Computed values

r2SCAN+rVV10 run on triclinic C13H14ClN3O3 [P-1] finished: formation energy from the elements = -0.23 eV atom⁻¹